tetragonal ordered Hf$_{0.5}$Ti$_{0.5}$O$_{2}$ [P$\bar{4}$2$_{1}$m], +1.2% biaxial strain in the (001) plane
functional: PBEsol
ΔE vs. the undeformed cell: 3.625 meV atom⁻¹
avg. in-plane stress (+ = tension): 4.162 GPa

Sb2Te3, sheet, +1% biaxial strain in its plane
functional: PET-OMat-S (machine-learned potential)
ΔE vs. the undeformed cell: 1.323 meV atom⁻¹
average in-plane stress (tensile positive): 0.635 N/m